With DFT (r2SCAN), we obtain for β-Rb2CO3 a calculated band gap of 3.90 eV.
Calculations on orthorhombic Ni2HfGe (Cmcm, no. 63) with hybrid DFT (HSE06) yield a calculated band gap of 0.00 eV.
Calculations on cubic Zn3MnTe4 (P-43m, no. 215) with hybrid DFT (HSE06) yield a calculated band gap of 2.34 eV.
Calculations on monoclinic Zr6TiIn5 (P2/m, no. 10) with DFT (r2SCAN) yield a calculated band gap of 0.00 eV.
With hybrid DFT (HSE06), we obtain for rhombohedral Bi4Te3Se3 (R3m, no. 160) a calculated band gap of 0.63 eV.
With hybrid DFT (HSE06), we obtain for triclinic HgGeF3 (P-1, no. 2) a calculated band gap of 1.31 eV.
With hybrid DFT (HSE06), we obtain for tetragonal CsRbTl2Br8 (I-4, no. 82) a calculated band gap of 2.98 eV.
Calculations on triclinic C12H10Cl2N2O2 (P-1, no. 2) with hybrid DFT (HSE06) yield a calculated band gap of 4.38 eV.